We ran r²SCAN+rVV10 on BiCuHf (space group I4/mmm) and found that its Hf-5d N(EF) per eV per Hf atom is 0.77, its Cu-3d N(EF) per eV per Cu atom is 0.071, its Bi-6s N(EF) per eV per Bi atom is 0.020 and its Bi-6p N(EF) per eV per Bi atom is 0.17. When Y2SeF4 (space group R-3m) is calculated with r²SCAN+SOC, the hole-band spin splitting is 0.00 meV, the linear-in-k valence-band spin-splitting parameter is 0.00 eV Å, the spin splitting of the conduction band is 0.00 meV and the k-linear conduction-band spin-splitting coefficient is 0.00 eV Å. When CsCdAuTe2 (space group Cmme) is calculated with r²SCAN+rVV10, the formation energy from the elements is -0.7 eV atom⁻¹. When BiPO₄ (space group I4₁/amd) is calculated with r2SCAN, the EFG Vzz (O) is 9.51 ×10²¹ V/m², the O quadrupolar asymmetry parameter ηQ is 0.37, the absolute value of the nuclear quadrupole coupling constant of oxygen is 5.89 MHz and the highest nuclear quadrupole resonance frequency of oxygen is 1.72 MHz. We ran r²SCAN+rVV10 on C₅H₆ClNO₄S₂ (space group P2₁/c) and found that its distance to the convex hull is 211 meV atom⁻¹, its cohesive energy is 4.52 eV atom⁻¹ and its D_calc is 1.79 g cm⁻³. When Ni₄TiHf (space group F-43m) is calculated with r2SCAN, the mean Bader effective charge QB of Hf is 1.50 e, the mean Bader effective charge QB of Ti is 1.35 e and the mean Bader effective charge QB of Ni is -0.71 e. When InAuK₂Cl₆ (space group P1) is calculated with r²SCAN+rVV10, the electron m* at 17° relative to the a axis is 0.52 mₑ, the electron effective mass me* at 17° from the (001) normal is 0.70 mₑ and the conduction-band effective mass 18° off the ac-plane normal is 0.81 mₑ. We ran r2SCAN on GaPdSc₂ (space group Fm-3m) and found that its number of electrons in occupied 3d states per Sc atom is 1.8, its centre of gravity of the occupied Sc 3d states with respect to the Fermi energy is -2.12 eV, its number of electrons in occupied 4d states per Pd atom is 9.2, its centre of gravity of the occupied Pd 4d states with respect to the Fermi energy is -3.53 eV, its number of electrons in occupied 4s states per Ga atom is 1.3 and its centre of gravity of the occupied Ga 4s states with respect to the Fermi energy is -6.58 eV.